{"formula": "hydrogen interstitial (H_i) in amorphous InGaZnO4", "case": "mean over sites", "xc": "HSE06 (relaxed in HSE06) + transition-state theory with r2SCAN prefactors", "remark": "a learned potential made the glass; not checked against measurements; in r2SCAN it would probably ionise first at some sites", "order of magnitude (log10) of the per-second rate of the lowest-barrier H hop among the metals at 100 °C, charge state -1": 2.5, "order of magnitude (log10) of the per-second rate of the lowest-barrier H hop among the metals at 250 °C, charge state -1": 5.6, "order of magnitude (log10) of the per-second rate of the lowest-barrier H hop among the metals at 400 °C, charge state -1": 7.3}
{"formula": "O vacancy that has trapped two H in amorphous In–Ga–Zn oxide of composition In:Ga:Zn = 1:4:1", "case": "mean over sites", "xc": "DD-PBE0 + transition-state theory with r2SCAN prefactors", "remark": "a learned potential made the glass; not checked against measurements", "order of magnitude (log10) of the per-second rate of the lowest-barrier H hop among the metals at 100 °C, charge state 0": 0.7, "order of magnitude (log10) of the per-second rate of the lowest-barrier H hop among the metals at 250 °C, charge state 0": 4.2, "order of magnitude (log10) of the per-second rate of the lowest-barrier H hop among the metals at 400 °C, charge state 0": 6.2}
{"formula": "one H substituting for O in amorphous In-Ga-Zn oxide (In:Ga:Zn = 3:2:1)", "case": "mean over sites", "xc": "HSE06 + transition-state theory with r2SCAN prefactors", "remark": "a learned potential made the glass; not checked against measurements; in r2SCAN it would probably ionise first at some sites", "order of magnitude (log10) of the per-second rate of the lowest-barrier H hop among the metals at 100 °C, charge state +1": -8.2, "order of magnitude (log10) of the per-second rate of the lowest-barrier H hop among the metals at 250 °C, charge state +1": -2.1, "order of magnitude (log10) of the per-second rate of the lowest-barrier H hop among the metals at 400 °C, charge state +1": 1.0}